Computed values

crystal; symmetry; functional; remark; result
Al3P2As; Pmn21; PBEsol; -; "directionally averaged hole effective mass (harmonic mean) 0.397 m₀; isotropic shear modulus μ (Hill approximation) 43.63 GPa; modulus of elasticity (Hill average) 111.1 GPa; ν_VRH 0.274; calculated Vickers hardness (empirical relation) 6.588 GPa"
tetragonal CaAcGaO4; I4mm; TASK; doubtful; directionally averaged hole effective mass (harmonic mean) 3.526 m₀
K2SrSnS4; I-42m; r2SCAN+D3(BJ); -; directionally averaged hole effective mass (harmonic mean) 1.508 m₀
monoclinic Mg2ZnCd2S2Te3; Cm; LDA; -; directionally averaged hole effective mass (harmonic mean) 0.495 m₀
orthorhombic InGa4N5; Imm2; PBEsol; doubtful; directionally averaged hole effective mass (harmonic mean) 0.328 m₀
triclinic PdSe2Br2Cl4; P-1; r2SCAN+D3(BJ); -; directionally averaged hole effective mass (harmonic mean) 1.563 m₀
rhombohedral MgHgO2; R-3m; TM; -; directionally averaged hole effective mass (harmonic mean) 1.303 m₀
hexagonal LiIrTe2; P63/mmc; vdW-DF3-opt2; doubtful: the gap is so narrow that the bands may be inverted; directionally averaged hole effective mass (harmonic mean) 0.479 m₀